With HSE, we obtain for monoclinic MgHPO4 (#4) a calculated energy band gap of 7.58 eV.
With r²SCAN, we obtain for monoclinic Li4CuCl5 (#13) a V/N of 17.8 A^3/atom.
With r2SCAN+U, we obtain for namansilite (NaMnSi2O6) an elastic shear modulus of 70 GPa and a Young's modulus E of 177 GPa.
With GGA-PBE, we obtain for LiGaSi2O6 clinopyroxene (#15) a formation energy from the elements of -2.45 eV/atom.
Calculations on monoclinic KMoS2 (#13) with r²SCAN yield a ρ of 3.86 g/cm³ and an atomisation energy per atom of 4.11 eV/atom.
With PBEsol+DMFT at 600 K, we obtain for infinite-layer SrFeO2 (P4/mmm) (double counting: following, kelvin: 600) a magnetic-ion share of the DOS at whichever edge of that gap has the smaller share of 74 %.
With rev-vdW-DF2, we obtain for orthorhombic copper metagermanate (#51) a maximum local moment m_max of 0.55 μ_B, a magnetisation μ0M of 0.00 T and a min(E_non-FM) − EFM of -65 meV per magnetic atom.
Calculations on monoclinic ordered Ta0.5Nb0.5SCl3 (#9) with r2SCAN+rVV10 yield a net magnetic moment μ of 0.00 μB per atom.
Calculations on monoclinic vanadium(IV) oxide (#14) with r2SCAN+U fit to orders, Monte Carlo yield a Curie point from a fit to magnetic orderings of 138 K.
Calculations on hexagonal SmRh5 (#191) with GGA-PBE yield a V/N of 17.2 A^3/atom.
Calculations on CsLiAu2 (Pmmn) with r²SCAN yield a ρ of 6.85 g/cm³, a decomposition energy ΔEd (compound minus competing phases) of 197 meV atom⁻¹ and an atomisation energy per atom of 2.53 eV/atom.
With GGA-PBEsol, we obtain for BaGa2SnSe6 (P1) a formation energy from the elements of -0.82 eV/atom.
Calculations on hexagonal Y4RhC2O (#194) (double counting: fixed, kelvin: 600) with PBEsol+DMFT at 600 K with a fixed double counting, paramagnetic yield an energy gap from paramagnetic DMFT of 0.0 eV, a DMFT mass enhancement of 1.1, a DMFT Sommerfeld coefficient Cel/T per formula unit of 3.6 mJ/(mol K²), a maximum single-axis long-lived local moment of the paramagnetic phase from DMFT of 0.1 μ_B and a max. local √⟨m_z²⟩ (DMFT) of 1.16 μ_B.
With r2SCAN+U+rVV10 fit to orders, Monte Carlo, we obtain for tetragonal CsFeO2 (#122) (transition: Néel) a Néel temperature TN from a fit to the energies of magnetic orderings of 856 K.
Calculations on rhombohedral Fe3GeO6 (#146) with r2SCAN+rVV10 (remark: the magnetic order is undecided) yield a maximum local moment m_max of 3.75 μ_B, a magnetisation μ0M of 0.00 T and a min(E_non-FM) − EFM of -117 meV per magnetic atom.
Calculations on hexagonal Zr6Pb2Se (#189) with r²SCAN yield a formation energy from the elements of -0.57 eV/atom.
With r2SCAN+rVV10, we obtain for MoTeSe (P3m1) a formation energy from the elements of -0.50 eV/atom.
With r2SCAN+rVV10, we obtain for BaZn(CO3)F2 (P63/m) (no spin) an elastic shear modulus of 38 GPa and a Young's modulus E of 99 GPa.
With HSE, we obtain for trigonal Ba9Dy4Ga2O18 (#165) a V/N of 16.6 A^3/atom.
With r²SCAN, we obtain for D022 trinickel aluminide a net magnetic moment μ of 0.20 μB per atom. In experiments on Ni3Al (L12, Pm-3m), the saturation moment per atom is 0.0575 μB.
With GGA-PBE, we obtain for Pd3Ga2 (Pnma) a compression modulus of 116 GPa.
Calculations on trigonal HfAs2O6F2 (#147) (spin-paired calculation) with r2SCAN+rVV10 yield a calculated minimum direct energy gap of 5.28 eV.
With r2SCAN+rVV10, we obtain for monoclinic EuCl2·2H2O (#12) (remark: the magnetic order is undecided) a net magnetic moment μ of 0.78 μB per atom.
With GGA-PBEsol, we obtain for CsRbSe (P4/nmm) a formation energy from the elements of -1.07 eV/atom.